DFT results

Hf6SnBi2 (P-62m), P-62m order with 42% unlike pairs by r²SCAN+SOC (remark: doubtful: it includes the strain energy of another functional's geometry) -> total energy with respect to the P-62m configuration with 50% unlike-atom pairs 32.12 meV/atom
monoclinic Ga4 S7 Sn1 (No. 7), (001) biaxial strain, ε = +2% by DFT-PBEsol -> theoretical minimum direct band gap 2.124 eV; vs observed: unstrained Ga4 S7 Sn1 (monoclinic, Pc): band gap = 3.1 eV
monoclinic Al1 Lu1 O8 Ta2 (No. 3) by HSE06+BSE (remark: doubtful) -> binding energy of the lowest zero-momentum exciton 0.778 eV, lowest bright exciton energy 4.840 eV
orthorhombic Ca2 Pd2 Zn1 (No. 71) by BLYP -> E_form -0.87 eV/atom
tetragonal Al2 Co3 (No. 123) by OFR2 -> density of states within about 0.2 eV of the Fermi energy 0.588 states/eV per atom, spin polarisation of the electronic states near the Fermi level -22.01 %, highest spin magnetic moment among all atomic sites 1.875 μB
hexagonal Au1 Pd5 Sn3 (No. 193), pressurized to 7.5 GPa by PET-OMAD-S (machine-learned potential) -> cell volume per atom 16.0 Å³/atom
tetragonal Fe1 Mn4 Ni4 Pt1 (No. 99) by HISS -> net magnetic moment μ 2.34 Bohr magnetons per atom
orthorhombic Ag2 As1 Cs4 P1 (No. 38), ε_biax = +1.6% in the (100) plane, all other strains zero by DFT (r2SCAN) -> orientationally averaged effective hole mass (harmonic average) 1.283 m₀, strain energy 2.276 meV/atom, avg. in-plane stress (+ = tension) 0.666 GPa
TaMo3 (Fm-3m) by SCAN -> E_form -0.12 eV/atom
Pt5NiSnSi2 (I-4m2) by DFT (r2SCAN) -> density of states within about 0.2 eV of the Fermi energy 0.299 states/eV per atom
Fe2Ru9Cu (P4/mmm) by MACE-MPA-0 (machine-learned potential) -> cell volume per atom 13.4 Å³/atom
tetragonal P1 Si1 Sn2 Te2 (No. 115), cell parameters taken from Ti2SiPTe2 by HSEsol -> theoretical energy gap 0.00 eV